Calculated properties

Calculations on Pd3InSn2 intermetallic in No. 63 with r²SCAN+SOC yield a density of states within about 0.4 eV of the Fermi energy of 0.436 states/eV per atom.
With hybrid DFT (HSE06), we obtain for a neutral H interstitial in Mg2Rh5NiB2 in P4/mbm (40-atom cell) a density of states within about 0.4 eV of the Fermi energy of 0.251 states/eV per atom, a spin polarization near the Fermi level of -2.31 %, a net spin magnetic moment per cell of 5.184 μ_B and a maximum site-projected spin moment of 1.306 μ_B.
With r²SCAN+SOC, we obtain for Zr on the Ti site in hafnium titanium copper germanide (HfTiCu2Ge4) in No. 99 (1 out of 4) a density of states within about 0.4 eV of the Fermi energy of 0.385 states/eV per atom.
Calculations on hafnium vanadium nitride (Hf2VN3) in No. 164 with MGGAC (remark: doubtful) yield a density of states within about 0.4 eV of the Fermi energy of 0.520 states/eV per atom.
With hybrid DFT (HSE06), we obtain for Mg on the Pt site (next to 2 Cu and 10 Pt) in Pt7Cu intermetallic in No. 225 (1 out of 28) a density of states within about 0.4 eV of the Fermi energy of 0.743 states/eV per atom.
Calculations on hafnium titanium molybdenum carbide (HfTi3Mo4C8) in No. 2 with hybrid DFT (HSE06) yield a density of states within about 0.4 eV of the Fermi energy of 0.234 states/eV per atom.
Calculations on In on the Al site in cobalt aluminum silicide (Co2AlSi2) in No. 164 (1 out of 9) with DFT (r2SCAN) yield a density of states within about 0.4 eV of the Fermi energy of 0.327 states/eV per atom.
Calculations on lanthanum yttrium boride (LaY2B6) in No. 166 with vdW-DF-C09 yield a density of states within about 0.4 eV of the Fermi energy of 0.420 states/eV per atom.